Calculated properties

Formula & Symmetry & Case & Functional & Remark & EA [eV] & measured \\
\hline
monoclinic Hg$_{3}$S$_{2}$Se & Cm & (0 1 0) surface, slab thickness = 12.6 Å & HSE06 & - & 4.78 & - \\
trigonal InGaAlAs$_{3}$ & P3m1 & (11-20) surface, slab thickness = 4.2 Å & PBE & - & 3.59 & - \\
trigonal ordered Mg$_{0.5}$Cd$_{0.5}$Se & P3m1 & (11-20) surface, slab thickness = 8.6 Å & PBEsol & - & 4.12 & - \\
rhombohedral ordered Ga$_{0.4}$Al$_{0.6}$Sb & R3m & (11-20) surface, slab thickness = 8.8 Å & PBE & - & 3.99 & - \\
hexagonal ScTlS$_{2}$ & P6$_{3}$/mmc & (11-20) surface, slab thickness = 9.3 Å & r²SCAN & - & 2.85 & - \\
rhombohedral BiGaO$_{3}$ & R3c & (11-20) surface, slab thickness = 5.5 Å & r²SCAN+rVV10 & - & 2.58 & - \\
TiO$_{2}$-II & Pbcn & (0 1 0) surface, slab thickness = 5.6 Å & SCAN & - & 4.66 & TiO2 (rutile, P42/mnm): electron affinity 3.9 eV (approximate) \\
orthorhombic ordered Si$_{0.5}$Ge$_{0.5}$ & Iba2 & (1 0 0) surface, slab thickness 6.8 Å, H-passivated & r²SCAN & - & 3.51 & - \\
tetragonal ordered Sn$_{0.5}$Ge$_{0.5}$O$_{2}$ & P-42$_{1}$m & (1 0 0) surface, slab thickness = 4.6 Å & PBEsol & - & 5.93 & - \\
BeZn2S2Se & Imm2 & (010) surface, 22.2 Å film & r²SCAN & - & 2.88 & - \\
monoclinic SbGaSe$_{2}$Te & Cm & 2D form, 1L & PBE+D3(BJ) & doubtful & 4.29 & - \\
cubic GaN & - & (1 1 0) surface, slab thickness = 4.8 Å & HSE06@PBE & - & 4.02 & GaN (P63mc): electron affinity 4.1 eV (n-type) \\
MoO$_{3}$ & - & 2D form & PBEsol & - & 6.85 & - \\
MoSeTe & Pm & sheet, 2 layers & LDA & doubtful & 4.18 & - \\
InGaSb2 & Pmn21 & (100) surface, 8.8 Å film & PBEsol & - & 3.84 & - \\
rock-salt CsI & - & (1 1 0) surface, slab thickness = 8.1 Å & PBEsol & - & 1.68 & CsI (Pm-3m): electron affinity 0.1 eV \\